When S on O's site in HfZrO4 [Pc] (on the O site with 2 Hf + 1 Zr neighbours at a mean 2.11 Å, net spin 0 μB at charge +4 and 1 μB at charge +3, in a metastable form at charge +4) is calculated with HSE06 + one-dimensional multiphonon theory (remark: it has rearranged away from the named sites; one charge is never the lowest (negative U); the host also self-traps holes; the repulsion is overstated; such values missed their lab check badly, and real capture can be far faster), the hole capture cross-section σ$_p$ at 300 K via direct multiphonon emission, defect charge q = +3 before capture is 1.2e-19 cm², the hole capture cross-section σ$_p$ at 150 K via direct multiphonon emission, defect charge q = +3 before capture is 4.9e-21 cm², the hole capture cross-section σ$_p$ at 450 K via direct multiphonon emission, defect charge q = +3 before capture is 5.1e-19 cm², the hole capture coefficient C$_p$ at 300 K by direct multiphonon capture, initial charge state +3 is 9e-13 cm³/s and the local Arrhenius activation energy of the cross-section for capturing a hole at charge +3, near 300 K is 0.10 eV.

We ran HSE06 on r²SCAN geometries on BAs (F-43m) with Zn on 1.56% of the B sites (5.7×10²⁰ cm⁻³) (periodic array of neutral dopants, at the undoped r2SCAN lattice, no spin-orbit coupling) (remark: not checked against measurements) and found that its band velocity at the Fermi surface normalized to the undoped band's (corrected for the dopant array's band folding) is 0.90, its unfolded spectral weight at the Fermi wave vector k$_F$ is 73 %, its fraction of the band's weight on zinc at the Fermi surface is 5.5 % and its replaced-atom character of the undoped band at the Fermi surface is 0.7 %.

We ran HSE06 on r²SCAN geometries on an O atom (bonded to 1 In and 3 Zn; 3.84 Å from the defect) at an O vacancy (charge 0; the missing O was bonded to 1 In, 1 Ga and 2 Zn; nearest metals Ga at 1.4 Å, Zn at 1.6 Å, Zn at 1.7 Å, In at 2.7 Å and Zn at 3.3 Å) in amorphous InGaZnO_x (In/Ga/Zn molar ratio 5/1/6) (remark: such values missed their lab check; a learned potential made the glass) and found that its ¹⁷O C_Q is 2.09 MHz.

When the recoil ejection of GeF from the surface of (100) germanium substrate, originally bare with buckled dimers in a p(2×2) pattern, that has taken up 1.6 × 10¹⁴ F atoms cm⁻² (kick along the outward normal to the group GeF as a whole, which has 3 Ge-Ge bonds to the surface and whose Ge lies 1.68 Å below the highest atom, 1.28 nm² cell at 0 K) is calculated with r²SCAN molecular dynamics (remark: not checked against measurements), the outward translational energy of desorbed GeF (estimated, 5.713 eV recoil) is 0.09 eV and the outward translational energy of desorbed GeF (estimated, 6.692 eV recoil) is 1.39 eV.

We ran RPBE on H diffusion in bulk fcc Cu (remark: the same calculation in r2SCAN missed its lab check) and found that its substitutional H energy relative to the most stable H site there is 0.84 eV and its relative stability of the H interstitial (energy above the lowest-energy H state there) is 0.00 eV.

We ran r²SCAN+rVV10 on the band of the C-H stretch of CH bonded to two C and Mo (2 modes per cell) at the reacting site after the step C5H5* → C5H4* + H* (earlier: Cp is adsorbed alone) on bare Mo(110) (1.1 nm² cell) (remark: the product may have lower forms) and found that its ⟨d⟩ of the stretching bonds is 1.083 angstrom and its interatomic force constant along the bond axis, from the Cartesian Hessian is 33.4 eV/Å².

We ran r²SCAN+rVV10 on the reaction Zn(CH3)2(g) → ZnCH3* + CH3* (dissociative adsorption; ZnCH3 goes to the Sb atom and CH3 to the Al atom) at two bonded surface atoms (bare Al and bare Sb) on clean (110) face of AlSb (1.61 nm² cell) (remark: this method missed its lab check on barriers; no saddle was found; the barrier from the intact adsorbed state is unknown) and found that its E$_a$ (relative to the path's starting point) is 0.00 eV.

When Cd substituting for In (Cd$_{\mathrm{In}}$) in cubic indium sesquioxide (C2-symmetric In site, charge -1, no free-carrier scattering, 1e20 defects/cm³) is calculated with HSE06 (partly with r²SCAN force constants) + T-matrix and Boltzmann transport (remark: the same calculation in r2SCAN missed its lab check on dopants that give free carriers; the defect's scattering is probably a little low), the reduction in lattice thermal conductivity at 300 K is 3.5 % and the excess thermal resistivity at 300 K is 2.8 m K/kW.

We ran TASK on r²SCAN geometries on ZnO (P63mc) at a doping level of 2.6×10²¹ cm⁻³ (6.25% substitution of Zn by Mn) (periodic array of neutral dopants, at the undoped r2SCAN lattice, no spin-orbit coupling) (remark: not checked against measurements) and found that its total magnetic moment per dopant is 5 Bohr magnetons, its local spin moment m_Mn is 4.54 Bohr magnetons and its mag. moment on the atoms bonded to Mn is 0.11 Bohr magnetons.

When a Zn atom (bonded to 4 O at 1.89 to 2.25 Å) in a-GaZnO (Ga:Zn = 2:1) (defect-free, quenched sample 7) is calculated with HSE06 on r²SCAN geometries (remark: such values missed their lab check; a learned potential made the glass), the ⁶⁷Zn C_Q is 42.5 MHz.

We ran HSE06 ΔSCF on r²SCAN+rVV10 geometries on an N atom (bonded to 2 H and C, and to Si of the surface) of intact adsorbed aniline on bare β-Si$_3$N$_4$ (10-10) surface (coverage 0.76 per nm²) (remark: not checked against measurements; at best metastable, as a reacted form is lower; a bond of the surface opens) and found that its N 1s binding energy minus that of N bonded to 2 H and C in gas-phase aniline is 3.42 eV.

We ran r²SCAN+rVV10 on Sb_2 cluster adsorbed on Pt(111) (lowest flat-lying form) (remark: the program warned about an electronic state) and found that its shortest Sb-Sb distance in the cluster is 3.35 angstrom, its min. distance to a surface platinum atom is 2.53 angstrom, its cluster charge by Bader (QTAIM) partitioning is 1.44 e, its total Hirshfeld spin moment of the cluster is 0.0 Bohr magnetons and its E$_{adh}$, frozen free-cluster reference (positive = bound) is 8.36 eV.

When an ordered monolayer of the phosphonic acid C12H27O3P (R-PO(OH)2 → RPO3H* + ½ H2, R = dodecyl) on clean aluminum (111) surface is calculated with BEEF-vdW on rev-vdW-DF2 geometries (remark: this kind of calculation missed its lab check), the most stable coverage by energy per molecule (among 3.63, 4.15 and 4.84) is 3.63 molecules/nm².

When CH$_3$ adsorbed on Ru(0001) already carrying 5.9 Cl adatoms per square nanometre (1.02 nm² cell) is calculated with optB88-vdW//rev-vdW-DF2 (remark: the same calculation in rev-vdW-DF2 missed its lab check on clean surfaces), the adsorption energy, with more negative values meaning stronger binding is -2.12 eV and the E$_{ads}$ − E$_{ads}$(clean surface), positive if weaker is 0.22 eV.

We ran hybrid DFT (HSE06) on H interstitial close to the Si(111)/Si$_3$N$_4$ interface (2.4 Å into the Si from interface 1, bonded to 1 Si at charge +1, bonded to 1 Si at charge -1) (remark: one site in one model; a metastable level; this method missed its lab check; includes rebonding) and found that its charge transition level above the Si VBM for -1 → 0, at the fixed geometry of the initial charge state is 0.34 eV, its E(q = 0, geometry of q = -1) − E(q = 0, relaxed geometry) is 0.58 eV and its mass-weighted structural difference between the equilibrium geometries in charge states 0 and -1 is 5.6 amu^½ Å.

When an O atom (bonded to 1 In, 2 Ga and 1 Zn; 2.90 Å from the defect) at interstitial H (charge -1; as H on metal; nearest metals Ga at 1.5 Å, Ga at 2.6 Å, Ga at 2.8 Å, Ga at 3.4 Å and Zn at 3.4 Å) in amorphous In-Ga-Zn oxide (In:Ga:Zn = 1:2:1) is calculated with LAK on r²SCAN geometries (remark: such values missed their lab check; a learned potential made the glass; usually not the lowest form at this charge; includes a lasting rearrangement of the glass), the ¹⁷O C_Q is 2.76 MHz.

We ran hybrid DFT (HSE06) on the Ga vacancy (V_Ga) near the Al$_2$O$_3$/Ga-terminated GaAs(001) interface (6.1 Å into the GaAs from interface 1, the upper cation-terminated (001) face of GaAs against Al2O3, at a site bonded to 4 As, Fermi level at the VBM of GaAs, against α-Ga) (remark: one site in one model; the defect moves or rebonds away from this site; not converged with the cell's size; a hybrid's energy for a metal is a doubtful reference; not checked against measurements) and found that its E$_f$ (q = +1) is 3.07 eV.

When an O atom (neighbours Ga at 1.86 Å (which has 4 O), Ga at 1.88 Å (4 O), In at 2.10 Å (6 O); 2.23 Å from the defect) at an O vacancy (charge 0; the missing O was bonded to 3 In and 1 Ga; nearest metals In at 1.7 Å, Ga at 2.1 Å, In at 2.3 Å, In at 2.4 Å and Ga at 3.0 Å) in a-InGaO (In:Ga = 1:2) is calculated with LAK with a full core hole on r²SCAN geometries (remark: such values missed their lab check; a learned potential made the glass), the O K-edge absorption onset shift relative to the same atom without the defect is -0.29 eV and the defect-induced shift of the same atom's O K-edge absorption centroid is -0.01 eV.

We ran ωB97X-D3(BJ) on the product complex of the gas-phase ligand exchange GaF3 + SiH2I2 → GaF2I + SiH2FI (singlet) and found that its d(Si–F) for the bond formed by the reaction is 1.61 angstrom and its Mayer bond order of the Si–F bond formed in the reaction is 1.06.

We ran hybrid DFT (HSE06) on an O interstitial defect (O$_{\mathrm{i}}$) in rhombohedral Bi$_3$SbTe$_6$ [R-3m, No. 166] (an ordered alloy) (remark: a charge may not be stable; a lower state may be missing; this method missed its lab check) and found that its highest stable charge state is 0.00 e and its lower end of the stable charge-state range is -2 e.

When the Ga self-interstitial (Ga$_{\mathrm{i}}$) in gallium(III) phosphide (GaP) (net spin 0 μB at charge +3 and 1 μB at charge +2) is calculated with DFT (r2SCAN) (remark: one charge would lose its carrier to a band; such values missed their lab check), the ΔE$_{rel}$ at q = +3, initial geometry q = +2 is 0.12 eV, the Huang-Rhys parameter for charge state +3, from the relaxed geometry of charge state +2 is 3.8, the effective phonon energy ħΩ in charge state +3, along the +3/+2 configuration coordinate is 28 meV, the ΔE$_{rel}$ at q = +2, initial geometry q = +3 is 0.12 eV, the Huang-Rhys parameter for charge state +2, from the relaxed geometry of charge state +3 is 3.6 and the effective phonon energy ħΩ in charge state +2, along the +3/+2 configuration coordinate is 30 meV.

We ran PBEsol + harmonic transition-state theory on rescaled r²SCAN geometries and vibrations on P hopping between interstitial positions in trigonal Al$_3$Ni$_2$ [P-3m1, No. 164] (at rest P takes a site of Al and pushes that atom out, in the slowest direction, along [001]) (remark: not checked against measurements; one saddle of the network is mostly a move of host atoms, with an assumed prefactor; most of the impurity would be trapped at vacancies, so a measured diffusivity would be lower) and found that its base-10 logarithm of the diffusivity D (m²/s) at 100 °C is -41.3, its base-10 logarithm of the diffusivity D (m²/s) at 400 °C is -25.2, its base-10 logarithm of the diffusivity D (m²/s) at 800 °C is -17.9, its activation energy for diffusion from the Arrhenius slope at 400 °C is 2.66 eV and its base-10 logarithm of the Arrhenius prefactor for diffusion in m²/s at 400 °C is -5.3.

When an Al–F defect pair (Al$_{\mathrm{Ti}}$–F$_{\mathrm{O}}$) in rutile titania (charge +1, spin 1/2, about C1 symmetry, nucleus: Al with 5 O at 1.85 to 1.94 Å and 1 F at 1.92 Å, part of the defect, 1.94 Å from the atom with the most spin) is calculated with PBEsol on HSE06 geometries, the Voronoi atomic spin population ρ is -0.004 electrons.

We ran DFT (r2SCAN) on a Mg–W defect pair (Mg$_{\mathrm{Hf}}$–W$_{\mathrm{Hf}}$) in m-hafnium dioxide (charge 0, atom: O with 1 W at 1.82 Å, 1 Hf at 2.16 Å and 1 Mg at 2.38 Å, 1.8 Å from the defect) and found that its ground-state Bader charge of O is -1.11 e and its change in O Bader charge relative to the perfect crystal is 0.18 e.

We ran PBEsol (partly with r²SCAN force constants) + T-matrix and Boltzmann transport on La substituting for In (La$_{\mathrm{In}}$) in indium(III) nitride (InN) (neutral, 1e20 defects/cm³) (remark: the same calculation in r2SCAN missed its lab check; the host's gap nearly or wholly closes in this functional) and found that its mean rate of pure mass-difference scattering of phonons by defects at 0.5 THz is 0.00097 ns⁻¹, its mean rate of pure mass-difference scattering of phonons by defects at 1 THz is 0.017 ns⁻¹, its mean rate of pure mass-difference scattering of phonons by defects at 1.5 THz is 0.10 ns⁻¹, its mean rate of pure mass-difference scattering of phonons by defects at 2 THz is 0.48 ns⁻¹, its mean rate of pure mass-difference scattering of phonons by defects at 3 THz is 3.4 ns⁻¹ and its mean rate of pure mass-difference scattering of phonons by defects at 4 THz is 3.1 ns⁻¹.

We ran DFT-PBEsol on Mo substituting for Si at the coincidence interface of Si-terminated CoSi2(111) with β-Si3N4(0001) (one solute atom per 0.49 nm², matched at 4:1 surface cells, rotated by 0°, Si3N4 strained by -1.2% and -1.2%) (remark: the same calculation in r2SCAN missed its lab check; an idealized interface, with no sites tried inside the Si3N4; depends on the coverage, as the cell is narrow; the fracture surfaces are metastable) and found that its Δ(2γ_int) per solute atom in the Rice-Wang model, solute on the CoSi$_2$ fracture surface (negative = embrittling) is -0.28 eV.

We ran TASK on near-interface V_O in a HfO$_2$/SiO$_2$/Si(110) heterostructure (0.8 Å into the amorphous SiO2 from interface 1, the upper (110) face of Si against SiO2, at a site bonded to 2 Si) (remark: one site in one model; the same calculation in HSE06 missed its lab check) and found that its effective correlation energy U (negative for negative-U behavior), charge state +1 is -0.11 eV.

When Hg on Al's site in α-Al2O3 [R-3c] (charge +2, spin 1/2, about C1 symmetry, nucleus: O with 3 Al at 1.87 to 2.04 Å and 1 Hg at 2.18 Å, with the most spin) is calculated with hybrid DFT (HSE06), the p contribution to the site's PAW-sphere spin magnetisation is 0.286 electrons.

We ran DFT (r2SCAN) on F-43m SiGe with [Cd_Si] = 1.5×10²¹ cm⁻³ (6.25% of Si sites) (ordered alloy, periodic array of neutral dopants, at the undoped r2SCAN lattice, no spin-orbit coupling) (remark: not checked against measurements) and found that its E$_{VBM}$ − E$_F$ (pristine host, rigid bands, equal hole concentration) is 0.673 eV and its N(E$_F$) of the undoped host with rigid bands at the same hole concentration is 7.8e+21 per eV per cm³.

When Sc substituting for Al (Sc$_{\mathrm{Al}}$) in cubic ordered In$_{0.75}$Al$_{0.25}$As [P-43m, No. 215] (an ordered alloy) is calculated with hybrid DFT (HSE06), the minimum Sc–As interatomic distance in charge state 0 is 2.63 angstrom and the distance of the Sc atom from the lattice site, charge 0 is 0.01 angstrom.

When the reaction Ti(CH3)2Cp2* → Ti(CH3)Cp2* + CH3* on Si-terminated C54-TiSi2(111) precovered with 2.8 (Cp) per nm² (1.82 nm² cell) is calculated with rev-vdW-DF2 (remark: this method missed its lab check on clean surfaces' barriers; no saddle, and the path may rise further), the maximum energy along the proposed reaction path, relative to the adsorbed reactant is 0.19 eV.

When an O atom (bonded to 1 H at 0.97 Å, 1 Zn at 2.00 Å, 1 In at 2.13 Å and 1 Hf at 2.37 Å; bonded to the added H; 0.1 Å into the amorphous InGa3Zn2O8 from the interface) at a Ga vacancy with added 3 H (charge +3; spin moment 1 μB; 2.4 Å into the amorphous InGa3Zn2O8 from the interface) in a stack of amorphous InGa$_3$Zn$_2$O$_8$ with an amorphous HfO$_2$ overlayer is calculated with r²SCAN ΔSCF on HSE06 geometries (remark: atoms' shifts narrowly missed their lab check; one small model of the interface; the mean of any spin-split line; includes a wider rearrangement of the stack; an unsure alignment; atoms move off their sites), the O 1s BE shift vs. the same atom without the defect is 2.72 eV.